Calculated properties

r2SCAN+D3(BJ) run on In3Se4 [R-3m], at 3 GPa finished: (V − V_0)/V_0 = -6.019 %